First-principles data

Crystal; Case; Method; Remark; Result
non-crystalline In–Ga–Zn oxide with [In]:[Ga]:[Zn] = 1:3:2; O atom (bonded to 1 In and 2 Ga at 1.86 to 2.19 Å), pristine, quenched model 5; r2SCAN meta-GGA; "such values missed their lab check; a learned potential made the glass; the sign means little, as η is near 1"; "quadrupole coupling C_Q of ¹⁷O 2.49 MHz; field-gradient asymmetry η 0.93"
Ga2O3 (amorphous); "O atom (bonded to 3 Ga; 2.58 Å from the defect) at interstitial H (charge -1; as H on metal; nearest metals Ga at 1.6 Å, Ga at 2.1 Å, Ga at 2.8 Å, Ga at 2.8 Å and Ga at 3.5 Å)"; r2SCAN meta-GGA; "such values missed their lab check; a learned potential made the glass; usually not the lowest form at this charge"; "quadrupole coupling C_Q of ¹⁷O 5.00 MHz; field-gradient asymmetry η 0.18"
In-Zn-O in the amorphous phase (In:Zn at. ratio 1:1); "O atom (bonded to 2 In and 2 Zn; 3.94 Å from the defect) at interstitial H (charge -1; as H on metal; nearest metals In at 1.8 Å, Zn at 2.3 Å, Zn at 2.6 Å, Zn at 2.7 Å and In at 3.2 Å)"; LAK on r2SCAN geometries; "such values missed their lab check; a learned potential made the glass; usually not the lowest form at this charge"; quadrupole coupling C_Q of ¹⁷O -1.16 MHz
InGaZnO4 (amorphous); O atom (bonded to 2 In, 1 Ga and 1 Zn at 1.93 to 2.22 Å), pristine, quenched model 8; r2SCAN meta-GGA; "such values missed their lab check; a learned potential made the glass"; "quadrupole coupling C_Q of ¹⁷O -2.94 MHz; field-gradient asymmetry η 0.59"
non-crystalline In–Ga–Zn oxide with [In]:[Ga]:[Zn] = 2:1:1; "O atom (bonded to 2 In and 2 Zn; to 2 In and 1 Zn without the defect; 2.94 Å from the defect) at an O vacancy (charge 0; the missing O was bonded to 2 In and 1 Ga; nearest metals Ga at 1.6 Å, In at 1.9 Å, In at 2.6 Å, Zn at 2.7 Å and Zn at 2.9 Å)"; HSE06 on r2SCAN geometries; "such values missed their lab check; a learned potential made the glass"; quadrupole coupling C_Q of ¹⁷O 3.06 MHz
non-crystalline In–Ga–Zn oxide with [In]:[Ga]:[Zn] = 1:1:2; "O atom (bonded to 3 In and 1 Zn; 3.09 Å from the defect) at an O vacancy holding two H (charge +2; as one H on metal and a hydroxyl; the missing O was bonded to 3 In and 1 Zn; nearest metals Zn at 1.9 Å, In at 2.0 Å, In at 2.3 Å, In at 2.9 Å and Zn at 3.7 Å)"; LAK on r2SCAN geometries; "such values missed their lab check; a learned potential made the glass"; quadrupole coupling C_Q of ¹⁷O -2.09 MHz
amorphous In-Ga oxide (In:Ga = 3:1); O atom (bonded to 4 In at 2.10 to 2.30 Å), defect-free, quenched sample 3; LAK on r2SCAN geometries; "such values missed their lab check; a learned potential made the glass"; quadrupole coupling C_Q of ¹⁷O 2.53 MHz
Ga-Zn-O in the amorphous phase (Ga:Zn at. ratio 1:5); "O atom (bonded to 4 Zn; 3.65 Å from the defect) at interstitial H (charge -1; as a hydroxyl; nearest metals Zn at 2.5 Å, Zn at 2.5 Å, Zn at 2.6 Å, Zn at 2.6 Å and Zn at 3.1 Å)"; HSE06 on r2SCAN geometries; "such values missed their lab check; a learned potential made the glass; metals trap two of the electrons, and in HSE06 such forms are almost never as stable as charge +1; includes a lasting rearrangement of the glass"; quadrupole coupling C_Q of ¹⁷O 1.88 MHz
non-crystalline In–Ga–Zn oxide with [In]:[Ga]:[Zn] = 4:2:3; "O atom (bonded to 2 Ga and 1 Zn; 3.86 Å from the defect) at interstitial H (charge -1; as a hydroxyl; nearest metals Zn at 2.4 Å, Ga at 2.5 Å, Zn at 3.0 Å, In at 3.2 Å and Ga at 3.3 Å)"; r2SCAN meta-GGA; "such values missed their lab check; a learned potential made the glass; it may ionize in a larger cell; metals trap two of the electrons, and in HSE06 such forms are almost never as stable as charge +1; includes a lasting rearrangement of the glass"; "quadrupole coupling C_Q of ¹⁷O 5.80 MHz; field-gradient asymmetry η 0.54"
amorphous In-Ga-Zn oxide (In:Ga:Zn = 1:3:6); "O atom (neighbours Zn at 1.91 Å (which has 4 O), Zn at 1.92 Å (4 O), Zn at 2.02 Å (4 O), Zn at 2.16 Å (4 O); 2.51 Å from the defect) at an O vacancy holding two H (charge 0; as two H on metals; the missing O was bonded to 1 Ga and 3 Zn; nearest metals Ga at 1.9 Å, Zn at 2.0 Å, Zn at 2.0 Å, Zn at 2.3 Å and Ga at 3.4 Å)"; HSE06 on r2SCAN geometries; "such values missed their lab check; a learned potential made the glass; the sign means little, as η is near 1"; "quadrupole coupling C_Q of ¹⁷O -2.50 MHz; field-gradient asymmetry η 0.97"
non-crystalline In–Ga–Zn oxide with [In]:[Ga]:[Zn] = 3:1:2; O atom (bonded to 1 In, 1 Ga and 1 Zn at 1.80 to 2.12 Å), pristine, quenched model 7; LAK on r2SCAN geometries; "such values missed their lab check; a learned potential made the glass"; quadrupole coupling C_Q of ¹⁷O 4.58 MHz
non-crystalline In–Ga–Zn oxide with [In]:[Ga]:[Zn] = 5:1:3; "O atom (bonded to 2 In and 2 Zn; 3.04 Å from the defect) at an O vacancy (charge +2; the missing O was bonded to 3 In; nearest metals In at 2.3 Å, In at 2.6 Å, In at 2.6 Å, Zn at 2.9 Å and In at 2.9 Å)"; HSE06 on r2SCAN geometries; "such values missed their lab check; a learned potential made the glass"; quadrupole coupling C_Q of ¹⁷O 3.53 MHz